formula & symmetry & system & theory & remark & result \\
\hline
ordered Cd$_{0.5}$Hg$_{0.5}$S$_{0.5}$Te$_{0.5}$ & R3m, rhombohedral & Ag$_{Cd}$, 1/7 substitution & HSE & doubtful & total spin magnetic moment of the cell 2.99 Bohr magnetons \\
ordered Sn$_{0.5}$Si$_{0.5}$O$_2$ & P2$_1$, monoclinic & N$_{O}$ (site 7 of 8), 1/16 substitution & GGA-PBE & - & total spin magnetic moment of the cell 1 Bohr magnetons; maximum atom-resolved spin moment 0.545 Bohr magnetons \\